Compound; Symmetry; Case; Functional; Remark; Quadrupole coupling eQVzz/h of ⁹³Nb [MHz]
monoclinic ZrO2; P2_1/c, #14; Ga–Nb defect pair (Ga_{Zr}–Nb_{Zr}), charge +1, spin 1/2, about C1 symmetry, nucleus: Nb with 7 O at 1.93 to 2.31 Å, part of the defect, 4.1 Å from the atom with the most spin; r2SCAN on HSE06 geometries; "not checked against measurements; a lower, rearranged state exists"; -86.0
monoclinic HfO2; -; La–Nb defect pair (La_{Hf}–Nb_{Hf}), charge +1, spin 1/2, about C1 symmetry, nucleus: Nb with 7 O at 1.87 to 2.27 Å, part of the defect, 4.62 Å from the atom with the most spin; PBEsol on HSE06 geometries; "not checked against measurements; the sign means little, as η is near 1"; 72.7